Calculated properties

gaseous WH2Cl3⁺ (singlet, cation of: trichlorodihydridotungsten) was studied in B2GP-PLYP-D3(BJ)//ωB97X-D3(BJ), where its triplet energy relative to the singlet (without ZPE) equals 0.52 eV.